Simulation summary

crystal & symmetry & theory & bulk modulus (Reuss bound) at 300 K calculated with r²SCAN [GPa] & experiment \\
\hline
lanthanum hexaboride & Pm-3m & r2SCAN, Reuss's bound at 300 K & 172.7 & bulk modulus = 173 GPa (CaB6 type) \\
orthorhombic Pd2Sn & - & r2SCAN, Reuss's bound at 300 K & 130.4 & - \\
Zn2GeS4 & I-42m & r2SCAN+rVV10, Reuss's bound at 300 K & 47.8 & - \\
Mn2VO5 & Pnma & r2SCAN, Reuss's bound at 300 K & 116.8 & - \\
lithium orthoplumbate & Cmcm & r2SCAN, Reuss's bound at 300 K & 65.5 & - \\
chalcopyrite MgSnP2 & - & r2SCAN, Reuss's bound at 300 K & 61.3 & - \\
MnNi4Al3 & Im-3m & r2SCAN, Reuss's bound at 300 K & 160.9 & - \\
Sr2InOsO6 & P21/c & r2SCAN, Reuss's bound at 300 K & 156.9 & - \\